Computed values

Formula & Case & Functional & Remark & Result \\
\hline
Ir interstitial in a-Pd$_{80}$Si$_{20}$ & relaxed from the largest voids, site-averaged & RPBE on r²SCAN geometries & the same calculation in r2SCAN missed its lab check; a learned potential made the glass; some hops end in hardly any well; single hops understate the barrier to diffusion & lowest single-hop migration barrier 0.97 eV \\
Ag interstitial in a-Ti$_{42}$Si$_{8}$N$_{50}$ & relaxed from the largest voids, site-averaged & RPBE on r²SCAN geometries & the same calculation in r2SCAN missed its lab check; a learned potential made the glass; the glass settled further at some sites; single hops understate the barrier to diffusion & lowest single-hop migration barrier 1.80 eV; E$_{sol}$(TS) of the lowest-barrier hop, ref. bulk Ag 2.97 eV \\